{"formula": "β-germanium nitride", "case": "chromium on the germanium site, chemical potentials set by the host's decomposition products", "xc": "r2SCAN with HSE06 band edges", "formation energy with Fermi level in mid gap [eV]": 1.28}
{"formula": "Ca6NbO8 (110) surface", "sg": "Fm-3m, #225", "case": "outermost layer a half layer of Ca, subsurface 2 O, from the bulk band edges", "xc": "r2SCAN", "electron affinity [eV]": 2.64}
{"formula": "CuWO4", "sg": "P-1", "case": "(221) surface, ending in half a plane of O over half a plane of O and CuO, from the bulk band edges", "xc": "r2SCAN", "electron affinity [eV]": 5.89}
{"formula": "ZnZrNb2O8", "sg": "P2, #3", "case": "lithium on the zinc site, growth conditions giving the lowest defect formation energy", "xc": "r2SCAN with HSE06 band edges", "formation energy with Fermi level at valence band top (charge +2) [eV]": 0.71, "formation energy with Fermi level at valence band top (charge 0) [eV]": 1.82, "formation energy with Fermi level at valence band top (charge -1) [eV]": 2.76}
{"formula": "Gd5Y3O12", "sg": "I212121", "case": "(111) surface, ending in 3 O over 3 O and 3 O, from the bulk band edges", "xc": "HSE06", "ionization energy [eV]": 6.67}
{"formula": "cubic scandium oxide", "sg": "Ia-3, #206", "case": "zirconium–vacancy complex (Zr_Sc–V_Sc)", "xc": "r2SCAN", "remark": "the host may rearrange around Zr_Sc–v_Sc(+1)", "binding energy (positive if they attract) (Zr_Sc(+1) + v_Sc(0) → Zr_Sc–v_Sc(+1)) [eV]": 0.37}
{"formula": "Ag3Zn5 (110) surface", "sg": "Cmmm, #65", "case": "outermost layer a half layer of AgZn, subsurface Ag", "xc": "r2SCAN", "tensile surface stress averaged over directions [N/m]": 1.6}
{"formula": "BaMg3TiN4", "sg": "Cm, #8", "case": "oxygen on the nitrogen site, Wyckoff position 2a (0.25, 0, 0.85)", "xc": "r2SCAN with HSE06 band edges", "remark": "further charges may be stable", "transition level above valence band (+1/0) [eV]": 3.29, "transition level below conduction band (+1/0) [eV]": 0.04}
{"formula": "tin(II) oxalate (SnC2O4)", "sg": "C2/c, #15", "case": "(10-1) surface plane, outermost layer O, subsurface O and C, from the bulk band edges", "xc": "r2SCAN+rVV10", "ionization energy [eV]": 7.09}
{"formula": "triclinic CaGe2O5", "case": "nitrogen on the oxygen site, atomic position 2i: 0.38, 0.23, 0.07", "xc": "HSE06", "transition level above valence band (+3/+2) [eV]": 0.78, "transition level below conduction band (+3/+2) [eV]": 3.85, "transition level above valence band (0/-1) [eV]": 1.98, "transition level below conduction band (0/-1) [eV]": 2.64}
{"formula": "ThSi2-type yttrium disilicide", "sg": "I41/amd, #141", "case": "zinc dissolved at low concentration", "xc": "r2SCAN", "remark": "it replaces Si; with a chemical potential of 0.0 eV for the replaced atom", "heat of solution from its element [eV]": -0.79}
{"formula": "monoclinic ZrO2", "sg": "P21/c", "case": "Ge on Zr's site next to interstitial F", "xc": "HSE06", "remark": "Ge_Zr–F_i can rearrange into a lower defect", "net spin moment (charge 0) [μB]": 1, "net spin moment (charge -1) [μB]": 0, "net spin moment (charge -3) [μB]": 0}
{"formula": "Zn2SeS", "sg": "R3m, #160", "case": "fluorine on the selenium site", "xc": "HSE06", "transition level above valence band (+1/-1) [eV]": 2.19, "transition level below conduction band (+1/-1) [eV]": 0.43}
{"formula": "Heusler TmAu2In", "sg": "Fm-3m", "case": "(100) surface, ending in half a plane of Au over TmIn", "xc": "r2SCAN", "outer atoms move out from slab middle (Au) [Å]": -0.25}
{"formula": "Sr6Te3SeS2 (131) surface", "sg": "C2/m, #12", "case": "outermost layer Sr6Te3SeS2, subsurface Sr6Te3SeS2", "xc": "r2SCAN+rVV10", "outer atoms move out from slab middle (Sr) [Å]": -0.07, "outer atoms move out from slab middle (Te) [Å]": 0.18, "outer atoms move out from slab middle (S) [Å]": -0.12, "outer atoms move out from slab middle (Se) [Å]": -0.03}
{"formula": "Nd3UO6Cl3", "sg": "P63/m", "case": "(10-10) surface, ending in Cl over Nd", "xc": "r2SCAN", "remark": "4f levels left out", "tensile surface stress averaged over directions [N/m]": 0.7}